{"compound": "ScZr4In5", "space_group": "P4/mmm, No. 123", "method": "r2SCAN", "shear modulus μ [GPa]": 52.0, "modulus of elasticity in tension [GPa]": 132, "negative ratio of transverse to axial strain": 0.27, "mass density [g/cm^3]": 7.42, "bulk modulus [GPa]": 93.8, "universal anisotropic index": 0.71}
{"compound": "Ga2Se2S", "space_group": "Cc, No. 9", "method": "r2SCAN", "shear modulus μ [GPa]": 23.7, "modulus of elasticity in tension [GPa]": 57.7, "negative ratio of transverse to axial strain": 0.22, "mass density [g/cm^3]": 4.48, "bulk modulus [GPa]": 32.9, "universal anisotropic index": 0.36}
{"compound": "Sr2TaO3N", "space_group": "Immm", "method": "r2SCAN", "shear modulus μ [GPa]": 86.2, "modulus of elasticity in tension [GPa]": 217, "negative ratio of transverse to axial strain": 0.26, "mass density [g/cm^3]": 6.76, "bulk modulus [GPa]": 147, "universal anisotropic index": 0.32}
{"compound": "Zr5Ge3", "space_group": "I4/mcm, No. 140", "method": "r2SCAN", "shear modulus μ [GPa]": 76.5, "modulus of elasticity in tension [GPa]": 191, "negative ratio of transverse to axial strain": 0.25, "mass density [g/cm^3]": 7.07, "bulk modulus [GPa]": 126, "universal anisotropic index": 0.16, "experimental value": "Zr5Ge3 (Mn5Si3 type, P63/mcm): density 7.29 g/cm³ (x-ray density)"}
{"compound": "Hf5Ru6In", "space_group": "Immm, No. 71", "method": "r2SCAN", "shear modulus μ [GPa]": 106, "modulus of elasticity in tension [GPa]": 271, "negative ratio of transverse to axial strain": 0.28, "mass density [g/cm^3]": 13.4, "bulk modulus [GPa]": 208, "universal anisotropic index": 0.13}
{"compound": "BiScV2O8", "space_group": "P-3m1, No. 164", "method": "r2SCAN", "shear modulus μ [GPa]": 30.9, "modulus of elasticity in tension [GPa]": 84.4, "negative ratio of transverse to axial strain": 0.37, "mass density [g/cm^3]": 4.55, "bulk modulus [GPa]": 106, "universal anisotropic index": 0.77}
{"compound": "W2MoCoB3", "space_group": "Cmcm", "method": "r2SCAN", "shear modulus μ [GPa]": 218, "modulus of elasticity in tension [GPa]": 542, "negative ratio of transverse to axial strain": 0.24, "mass density [g/cm^3]": 12.9, "bulk modulus [GPa]": 350, "universal anisotropic index": 0.11}
{"compound": "MnFe3", "space_group": "I4/mmm, No. 139", "method": "r2SCAN", "shear modulus μ [GPa]": 69.4, "modulus of elasticity in tension [GPa]": 179, "negative ratio of transverse to axial strain": 0.29, "mass density [g/cm^3]": 7.33, "bulk modulus [GPa]": 144, "universal anisotropic index": 3.4}
{"compound": "SrPdF6", "space_group": "R-3m, No. 166", "method": "r2SCAN", "shear modulus μ [GPa]": 25.1, "modulus of elasticity in tension [GPa]": 66.8, "negative ratio of transverse to axial strain": 0.33, "mass density [g/cm^3]": 4.89, "bulk modulus [GPa]": 64.2, "universal anisotropic index": 1.1}
{"compound": "vacancy-ordered double perovskite Cs2SnCl6", "space_group": "Fm-3m", "method": "r2SCAN+rVV10", "shear modulus μ [GPa]": 8.5, "modulus of elasticity in tension [GPa]": 21.7, "negative ratio of transverse to axial strain": 0.27, "mass density [g/cm^3]": 3.65, "bulk modulus [GPa]": 15.5, "universal anisotropic index": 0.46}
{"compound": "BaSbAs2", "space_group": "C2/m, No. 12", "method": "r2SCAN+rVV10", "shear modulus μ [GPa]": 24.5, "modulus of elasticity in tension [GPa]": 60.7, "negative ratio of transverse to axial strain": 0.24, "mass density [g/cm^3]": 5.73, "bulk modulus [GPa]": 38.8, "universal anisotropic index": 0.34}
{"compound": "VAuAl", "space_group": "P4/nmm", "method": "r2SCAN", "shear modulus μ [GPa]": 52.7, "modulus of elasticity in tension [GPa]": 138, "negative ratio of transverse to axial strain": 0.31, "mass density [g/cm^3]": 9.92, "bulk modulus [GPa]": 119, "universal anisotropic index": 0.75}
{"compound": "AgHg2InSe4", "space_group": "I-42m", "method": "r2SCAN+rVV10", "shear modulus μ [GPa]": 12.1, "modulus of elasticity in tension [GPa]": 33.5, "negative ratio of transverse to axial strain": 0.39, "mass density [g/cm^3]": 6.89, "bulk modulus [GPa]": 51.1, "universal anisotropic index": 1.7}
{"compound": "Ag2GeTe2S", "space_group": "Cmc21, No. 36", "method": "r2SCAN+rVV10", "shear modulus μ [GPa]": 12.7, "modulus of elasticity in tension [GPa]": 35.2, "negative ratio of transverse to axial strain": 0.38, "mass density [g/cm^3]": 5.82, "bulk modulus [GPa]": 48.6, "universal anisotropic index": 0.40}
{"compound": "Ni3Pt4Al2", "space_group": "C2/m, No. 12", "method": "r2SCAN", "shear modulus μ [GPa]": 76.2, "modulus of elasticity in tension [GPa]": 205, "negative ratio of transverse to axial strain": 0.34, "mass density [g/cm^3]": 14, "bulk modulus [GPa]": 218, "universal anisotropic index": 0.72}
{"compound": "MgZnMnF6", "space_group": "P-31c", "method": "r2SCAN+U", "shear modulus μ [GPa]": 39.1, "modulus of elasticity in tension [GPa]": 103, "negative ratio of transverse to axial strain": 0.32, "mass density [g/cm^3]": 4.07, "bulk modulus [GPa]": 94.5, "universal anisotropic index": 0.50}